{"compound": "O vacancy near the interface of SiO2 on a Si0.75Ge0.25(110) layer strained to the Si lattice", "system": "distance from interface 1 into the amorphous SiO2: 0.3 Å", "method": "DFT-r2SCAN", "remark": "one site in one model; shallow levels aren't counted", "stable charge across the gap of Si0.75Ge0.25 [e]": 0.00}
{"compound": "C on Si's site near the interface of pseudomorphic Si0.75Ge0.25 on Si(001)", "system": "in Si0.75Ge0.25, 2.1 Å from interface 1, bonded to 4 Si atoms", "method": "DFT-HSE06", "remark": "one site in one model; shallow levels aren't counted", "stable charge across the gap of Si0.75Ge0.25 [e]": 0.00}